Q: What does DFT-PBEsol give for randomly placed Ir atoms on Ta sites in Ta [Im-3m] (3.0 per 100 lattice sites)?
A: The typical Ir–Ir NN distance is 4.71 Å, the typical separation of Ir from its nearest Ta neighbour is 2.77 Å and the typical Ta–Ta NN distance is 2.81 Å.

Task: estimate the DFT-r2SCAN result for In2O3 (Ia-3) with Se on 2.08% of the O sites (9.5×10²⁰ cm⁻³) (periodic array of neutral dopants, at the undoped r2SCAN lattice, no spin-orbit coupling) (remark: not checked against measurements).
Answer: calculated average energy of the Se p in-gap band measured from the valence-band maximum 0.54 eV, calculated bottom of the Se p level in the gap, above the valence band edge 0.20 eV, calculated top of the in-gap Se p band, measured from the valence band maximum 0.73 eV, in-gap Se p-level filling 100 % and share on Se of the Se p level in the gap 28 %

Task: estimate the B3LYP-D4/C-PCM result for the second transition state in the aqueous oxidation of the Si-Si bond of Si(SiH3)2F-SiH3 (a cluster model of silicon) by H2O2 with F⁻ (3 further explicit waters, etchant at 1 mol/L, its parts already together, multistep oxidation; at this point: Si-O forms, Si-Si breaks, O-O breaks and 2 H transfers).
Answer: distance between the central Si and the leaving Si 2.473 Å and magnitude of the imaginary vibrational frequency 388 cm-1

Q: What does DD-PBE0 on HSE06 geometries give for the sulfur–vacancy complex (S_P–V_In) in zinc-blende InP (charge 0, spin 1, about Cs symmetry, nucleus: P with 4 In at 2.56 Å, 4.05 Å from the atom with the most spin, mean of 2 alike) (remark: the ground state is unsure; the isotropic part lacks core polarization)?
A: The isotropic component of the phosphorus-31 hyperfine tensor is 12.6 MHz and the ³¹P anisotropic hyperfine coupling constant b (A∥ = a + 2b) is 8.80 MHz.

Q: What does PBEsol ΔSCF on r2SCAN+rVV10 geometries give for a C atom (in C5H7O2; bonded to O and 2 C; one of 2 alike) of reacted acetylacetone (enol) (split into C5H7O2 (on Hf) and H (on O)) on (001)-oriented monoclinic HfO2 after surface hydroxylation (7.6 × 10¹⁴ OH/cm² in bridging sites) (coverage 0.95 per nm²) (remark: not checked against measurements; other products may be lower)?
A: The C 1s binding energy shift referenced to the C bonded to O and 2 C in gas-phase Hacac, C-O bond length 1.25 Å, C-C bond lengths 1.43 to 1.50 Å is -1.06 eV.

Q: What does transition-state theory on ωB97M-V//r2SCAN+rVV10 give for the reaction Ga(C2H5)3(g) + H* → Ga(C2H5)2* + C2H6(g) (exchange with a surface group; the molecule's C atom bonds to the surface group's H atom, and the rest of the molecule stays on the surface) at a surface Al atom on H-precovered AlN(0001) (H on three top atoms in four, 1.00 nm² cell) (remark: not checked against measurements; a higher saddle may lie on the way; a lower path may exist; the saddle covers only a later part of the step)?
A: The base-10 logarithm of the rate constant (s⁻¹) at 1100 °C, with an intermediate as the initial state is 4.9, the base-10 logarithm of the rate constant (s⁻¹) at 1350 °C, with an intermediate as the initial state is 6.3 and the base-10 logarithm of the rate constant (s⁻¹) at 1600 °C, with an intermediate as the initial state is 7.3.

Q: What does ωB97M-V/SMD//B3LYP-D4 give for Si–C bond cleavage by HF in the low-k organosilicate cluster model Si(OH)3-CH3 in aqueous solution (1 further explicit water, etchant at 1 mol/L, associative path) (remark: this method missed its lab check)?
A: The E_el(reactant complex) − E_el(separated reactants) is -25.4 kJ/mol, the E_el(TS1, Si-F formation) − E_el(separated reactants) is 111.7 kJ/mol, the electronic energy of the adduct intermediate relative to the separated reactants is 89.6 kJ/mol, the relative electronic energy of transition state 2 (Si-C scission and H transfer, separated reactants as zero) is 120.8 kJ/mol and the electronic energy of the post-reaction complex with respect to the separated reactants is -128.5 kJ/mol.

Q: What does DFT-r2SCAN give for an O atom (bonded to 3 In; to 4 In without the defect; 2.44 Å from the defect) at an O vacancy (charge 0; the missing O was bonded to 3 In; nearest metals In at 1.6 Å, In at 1.8 Å, In at 2.3 Å, Ga at 3.6 Å and In at 3.8 Å) in amorphous ternary oxide containing indium and gallium in a mole ratio of 3 to 1 (remark: such values missed their lab check; a learned potential made the glass)?
A: The NQCC C_Q for ¹⁷O is 4.62 MHz and the EFG asymmetry parameter η is 0.39.

Task: estimate the G0W0@ωB97X-D3(BJ)//ωB97X-D3(BJ) result for gaseous SiH2F2 (name: difluorosilane) (remark: not checked against measurements).
Answer: negative of the energy of occupied level 7 relative to vacuum, counted from the highest, degenerate levels grouped 20.2 eV and negative of the energy of occupied level 8 relative to vacuum, counted from the highest, degenerate levels grouped 37.9 eV

Q: What does DFT-r2SCAN give for cleavage on the (100) plane of AlSb [F-43m] (cut between atomic planes 1.54 Å apart, with Al outermost on one side and Sb on the other)?
A: The rigid decohesion energy at an opening of 0.15 Å is 0.051 J m⁻², the rigid decohesion energy at an opening of 0.3 Å is 0.190 J m⁻², the rigid decohesion energy at an opening of 0.45 Å is 0.401 J m⁻², the rigid decohesion energy at an opening of 0.6 Å is 0.664 J m⁻², the rigid decohesion energy at an opening of 0.8 Å is 1.064 J m⁻² and the rigid decohesion energy at an opening of 1.05 Å is 1.568 J m⁻².

Task: estimate the DFT-r2SCAN result for the Cl_O defect in amorphous InGaZnO4 (at an O site originally bonded to Zn at 1.97 Å, Ga at 2.01 Å, In at 2.11 Å, In at 2.54 Å) (remark: a learned potential made the glass; not checked against measurements; one site in one model).
Answer: Fermi level, counted upwards from the conduction band minimum, at which the ion takes two electrons and parts into a neutral O vacancy and a distant ion (charge +1) 0.34 eV

Q: What does optB88-vdW//rev-vdW-DF2 give for Al(CH2CHCH2)(CH3)2 on Al-terminated Ni2Al3(10-11) (remark: the same calculation in rev-vdW-DF2 missed its lab check)?
A: The E_ad (negative = bound) is -2.28 eV and the formation energy with Al(s), CH4(g) and H2(g) as reference states is 2.11 eV.

Task: estimate the DFT-r2SCAN result for an O atom (bonded to 1 Ga and 2 Zn; 3.47 Å from the defect) at an O vacancy with one H 4.0 Å away (charge -1; as H on metal; the missing O was bonded to 2 Ga and 2 Zn; the metals nearest to the vacant site are Ga at 1.3 Å, Zn at 1.8 Å, Zn at 2.0 Å, Zn at 3.1 Å and Ga at 3.6 Å) in amorphous In-Ga-Zn oxide (In:Ga:Zn = 1:3:6) (remark: such values missed their lab check; a learned potential made the glass; metals trap two of the electrons, and in HSE06 such forms are almost never as stable as charge +1; includes a lasting rearrangement of the glass; the sign means little, as η is near 1).
Answer: NQCC C_Q for ¹⁷O 3.85 MHz and EFG asymmetry parameter η 0.90

Task: estimate the r2SCAN+rVV10//rev-vdW-DF2 result for solid Sn(C7H5O2)2(Me)2 (C7H5O2 has SMILES O=c1cccccc1[O-]) (molecular crystal, space group P21/c, 4 formula units per primitive cell) (remark: the same calculation in rev-vdW-DF2 missed its lab check on differences between like compounds; melting and decomposition are ignored).
Answer: vapour pressure at 25 °C expressed as log₁₀(p/Pa) -6.6, vapour pressure at 125 °C expressed as log₁₀(p/Pa) -0.5, vapour pressure at 175 °C expressed as log₁₀(p/Pa) 1.5, vapour pressure at 225 °C expressed as log₁₀(p/Pa) 3.1 and sublimation temperature T_sub at a vapour pressure of 1 mmHg 466 K

Q: What does G0W0@ωB97X-D3(BJ)//ωB97X-D3(BJ) give for gaseous HfF(OH)2 (name: fluorodihydroxohafnium) (remark: not checked against measurements)?
A: The negative of the energy of occupied level 7 relative to vacuum, counted from the highest, degenerate levels grouped is 17.7 eV, the negative of the energy of occupied level 8 relative to vacuum, counted from the highest, degenerate levels grouped is 30.2 eV and the negative of the energy of occupied level 9 relative to vacuum, counted from the highest, degenerate levels grouped is 34.6 eV.

Q: What does HSE06 (partly with r2SCAN force constants) + T-matrix and Boltzmann transport give for manganese at the gallium position (Mn_Ga) in beta-Ga2O3 [C2/m] (octahedral Ga site, neutral, 4 unpaired electrons, 1e20 defects/cm³, averaged over directions) (remark: the same calculation in r2SCAN missed its lab check; leaves out scattering by the defect's spin or reorientation; probably a little high, from the phonon mesh)?
A: The phonon thermal conductivity degradation (T = 300 K) is 4.3 % and the 1/κ_defective − 1/κ_pristine at room temperature is 2.8 m K/kW.